{"compound": "pristine TiN(100)", "system": "reaction Ru(tmm)(CO)3 → Ru(tmm)(CO)2* + CO* (Ru(tmm)(CO)3 = tricarbonyl(trimethylenemethane)ruthenium) at a full inhibitor layer of 1,3-dimethylimidazol-2-ylidene (bound by IMe → C5H7N2* + ½ H2; 3.4 per nm²), supercell area of 1.78 nm²", "method": "r2SCAN+rVV10", "remark": "an unconfirmed saddle; its electronic state is in doubt", "reacting Ru-C distance at the transition state [angstrom]": 3.08, "reacting C-Ti distance at the transition state [angstrom]": 2.84}